(0 1 0) ZrHfO₄ surface (P2₁/m, monoclinic), film thickness 7.2 Å / HSE06@PBE / calculated band gap: 5.5 eV
WMoN2 (P3m1), (11-20) surface, 5.6 Å film / r2SCAN / E_vac − E_F: 4.4 eV
ScBN₂ (Pmn2₁, orthorhombic) / PBEsol / max. Γ phonon freq. (computed cell): 1059 cm⁻¹
NbY₃O₇ (Cmcm, orthorhombic) / PBE / D_calc: 5.328 g/cm^3 / nearest-neighbor distance averaged over all atoms: 2.100 Å / a-axis length: 7.440 Å / lattice constant b: 10.53 Å / c lattice constant: 7.506 Å / mean interatomic distance between niobium and its 6 nearest neighbouring atoms: 1.990 Å
(0 1 0) Nb₂GeS surface (Imm2, orthorhombic), film thickness 6.9 Å / PBEsol / E_vac − E_F: 4.5 eV
(101̄0) CoTiSi surface (P6̄2m, hexagonal), film thickness 5.2 Å / r2SCAN / E_vac − E_F: 3.8 eV
wurtzite AlSb (P63mc), (10-10) surface, 7.5 Å film / PBE0@PBE / calculated smallest valence-to-conduction band gap at the same k-point: 2.413 eV [expt.: bulk AlSb (zincblende, F-43m): smallest direct gap = 2.3 eV (295 K, critical point E0, electroreflectance)]
(112̄0) Al₂In₂AuCo surface (R3̄m, rhombohedral), film thickness 8.4 Å / PBEsol / E_vac − E_F: 4.3 eV